We ran DFT (LDA) on Cs2TlBiF6 [Fm-3m] and found that its lowest zone-center optical phonon frequency (negative if imaginary) is -91.35 cm^-1.